crystal  space group  case  functional  remark  result
GaAl3P2Sb2  Cm  +3% biaxial strain in the (001) plane, other dimensions held  HLE17  -  calculated min. direct gap 0.542 eV
InMnGe  P4/nmm, #129  -  DFT (PBEsol)  -  atomic volume 17 Å^3/atom
RbCoBiCl6  P312  no spin  SCAN  doubtful: it includes the strain energy of another functional's geometry  E − E(FM start) 1050 meV per Co atom
Sr4Li4AsPBi2  P-6m2, #187  -  optB88-vdW  -  hole conductivity effective mass (directional harmonic mean) 0.206 m_e
SrCaNI  P-3m1, #164  ordered, space group P3m1, 50% unlike pairs  hybrid DFT (HSE06)  -  atomic volume 25 Å^3/atom
Hf2CoSi2  C2/m, #12  (001) plane strained biaxially by -1.5%  DFT (r2SCAN)  -  electronic density of states near the Fermi level (within about 0.2 eV) 0.578 states/eV per atom; direction-averaged in-plane stress σip (positive for tension) -5.862 GPa
LaTiNO2  I212121  +2% biaxial strain in the (001) plane  DFT (PBEsol)  -  calculated bandgap energy 1.4 eV
SrCaFeGeO6  F-43m, #216  -  LDA+U  -  magnetic moment 0.4 μB per atom
Al3PAs2  I-4m2  -  PET-OMat-S (machine-learned potential)  -  c44 53.37 GPa; ν_VRH 0.258; hardness (Vickers, empirical estimate) 6.283 GPa; speed of sound (longitudinal, polycrystalline) 6.307 km s⁻¹; polycrystalline transverse sound velocity 3.604 km s⁻¹; θD^el 421.6 K
Ti4SeTe7  Pm, #6  -  r²SCAN+rVV10  -  calculated bandgap energy 0.0 eV
K2SrTa2O7  I4/mmm  -3% uniaxial strain along [110], other dimensions held  DFT (r2SCAN)  -  conduction-band effective mass 0.45 m_e
La2GaAl2Sb  P-6m2  -  optB88-vdW  doubtful: it includes the strain energy of another functional's geometry  formation energy -0.6 eV atom⁻¹